DFT results

Within r2SCAN on HSE06 geometries, a defect pair of Ga-site Mn and a vacancy on the Ga sublattice (MnGa–VGa) in GaN (charge 0, spin 5/2, about Cs symmetry, nucleus: Ga with 4 N at 1.93 to 1.95 Å, 4.51 Å from the atom with the most spin, mean of 2 alike) (remark: may be spin-contaminated) is found to have an e²qQ/h for ⁶⁹Ga of 10.5 MHz and a Voronoi atomic spin population ρ of -0.006 electrons.
Within DD-PBE0 on HSE06 geometries, a defect pair of Ga-site Fe and Ga-site Ge (FeGa–GeGa) in β-Ga$_{2}$O$_{3}$ [No. 12] (charge +1, spin 5/2, on the Ga site with 4 O at a mean 1.84 Å and the Ga site with 6 O at a mean 2.00 Å, about C1 symmetry, nucleus: Ga with 4 O at 1.83 to 1.86 Å, 3.28 Å from the atom with the most spin) is found to have an e²qQ/h for ⁶⁹Ga of 14.0 MHz and a Voronoi atomic spin population ρ of 0.006 electrons.